Simulation summary

According to RPBE on r²SCAN geometries, substitutional Mo solute on the Ru site at a coherent (10$\bar{1}$2) twin boundary in Ru (space group P6$_{3}$/mmc) (remark: not checked against measurements) has a ΔE$_{seg}$ (smaller-volume site in the fault plane, negative = segregation favored) of 0.009 eV and a segregation energy at the lowest-energy site near the fault (negative = bound) of -0.231 eV. According to RPBE on rescaled rev-vdW-DF2 geometries, Cl in place of one Ti atom in the top plane of the Si/Ti-terminated C54-TiSi2(131) surface (axis convention a < b < c, Cl relaxes away from the substitutional site) (remark: the same calculation in rev-vdW-DF2 missed its lab check on pure metals; metastable, as the impurity lies lower away from the site; reference state: a host atom moved far off its site; reference state: metastable, as a structure with a displaced host atom lies lower) has an impurity segregation energy, E(this site) − E(same site type 4.6 Å deep) of -4.63 eV. According to RPBE on r²SCAN geometries, V on Al's site at the antiphase boundary on (110) in RuAl (space group Pm-3m) (with a shift of 1/2[1-11], after sliding sideways from the ideal structure) (remark: not checked against measurements) has an E$_{seg}$ at the site nearest the fault plane, negative for binding of 0.048 eV and a segregation energy at the lowest-energy site near the fault (negative = bound) of 0.016 eV. At the RPBE on r²SCAN geometries level, Mn replacing W at the peak of the γ-surface path for a 1/2[11$\bar{1}$] displacement on (112) in W (space group Im$\bar{3}$m) (remark: not checked against measurements) shows an E$_{seg}$ at the site nearest the fault plane, negative for binding of -0.475 eV. According to HSE06 on r²SCAN geometries, substitutional Y on the In sublattice at an anti-phase boundary on (110) in InAs (space group F$\bar{4}$3m) (laterally displaced from the ideal structure, net charge 0 e (e > 0)) (remark: not checked against measurements; the reference site may not be converged) has an E$_{seg}$ at the site nearest the fault plane, negative for binding of 0.818 eV and a segregation energy at the lowest-energy site near the fault (negative = bound) of -0.081 eV. According to RPBE on r²SCAN geometries, O substituting for Si at the (110) stacking fault in WSi$_{2}$ (space group I4/mmm) (fault vector 1/4[1$\bar{1}$1]) (remark: not checked against measurements; the reference site may not be converged; a lower structure may be missing) has an E$_{seg}$ at the site nearest the fault plane, negative for binding of -0.538 eV. According to PBEsol on r²SCAN geometries, substitutional As solute on the C site at a coherent (111) twin boundary in C (space group Fd$\bar{3}$m) (q = +1) (remark: not checked against measurements) has an E$_{seg}$ at the site nearest the fault plane, negative for binding of -0.279 eV. At the RPBE on rescaled rev-vdW-DF2 geometries level, a single N_Si defect 1.9 Å beneath the Si-terminated PtSi(011) surface (indexed with b < a < c, N off-site after relaxation) (remark: the same calculation in rev-vdW-DF2 missed its lab check on pure metals; metastable, as a structure with a displaced host atom lies lower; reference state: a whole plane shifted sideways, so it may depend on the slab's size) shows an impurity segregation energy, E(this site) − E(same site type 5.1 Å deep) of -0.01 eV.